Formula	Space group	Case	Method	Remark	Enthalpy of formation [eV per atom]
Os4Cd3Si3	C2/m, no. 12	-	PET-MAD-S 1.6 (machine-learned potential)	-	0.07
ordered In0.5Ga0.5P0.5As0.5	R3m, no. 160	-	WC	-	-0.27
NaAgNb2O6	R3, no. 146	-	PBEsol	-	-2.27
ordered In1.5Ga0.5O3	R-3, no. 148	ordering with R-3 symmetry, 12% of pairs unlike	PBEsol	-	-1.71
ordered Ta0.5Nb1.5SiC3	P3m1, no. 156	-	LDA	doubtful: it includes the strain energy of another functional's geometry	0.05
TiSn2S4Se2	P-3m1, no. 164	-	AM05	doubtful: it includes the strain energy of another functional's geometry	-0.64
Rb3NbO8	I-42m, no. 121	-	PBE	-	-1.41
HfSi5C3Ge3	Pm, no. 6	-	PBEsol	-	0.20
InNbCGe	R3m, no. 160	-	PET-MAD-S 1.6 (machine-learned potential)	doubtful: it relaxed to a cell whose proportions differ from the given one's by over 8%	0.35
Tl2InCl3	Cmmm, no. 65	-	PBEsol	-	-0.90
Na3NbSe4	I-43m, no. 217	-	r2SCAN	-	-1.15
BaPSe3	P21/c, no. 14	-	MACE-MPA-0 (machine-learned potential)	-	-1.03
Sb2AlP3	Cm, no. 8	-	PET-OMat-S (machine-learned potential)	-	0.00
lithium scandium tetrafluoride (LiScF4)	R-3m, no. 166	-	PBE	-	-3.49
Ga6AlSb7	R3m, no. 160	-	PET-OMat-S (machine-learned potential)	-	-0.14
ordered CdTe0.25Se0.5S0.25	P-42m, no. 111	-	PW91	-	-0.58